Simulation summary

formula	symmetry	system	method	nearest-neighbor Mg-S distance (charge state 0) [Å]	magnitude of the Mg displacement from its lattice site for defect charge 0 [Å]
triclinic ordered GeSe0.25S0.75	P-1, #2	germanium-site magnesium, atomically ordered alloy, substitution at the 2i Wyckoff site, 3 neighbouring S atoms, average site–S distance 2.44 Å	r2SCAN+rVV10	2.45	0.47